DFT results

- Mn2ZnAs2 (space group P-3m1, no. 164), r2SCAN-optimized structure: PBEsol-1/2 calculated electronic band gap 0.71 eV
- Cs2In2(Te4O10)(TeO3)2 (space group P-1, no. 2), r2SCAN-optimized structure: G₀W₀@PBE calculated electronic band gap 4.99 eV
- MnWO4 (space group P2/c), on the r2SCAN+U structure: B3LYP calculated electronic band gap 3.53 eV
- ferruccite (NaBF4): HSE06+D3 calculated electronic band gap 10.49 eV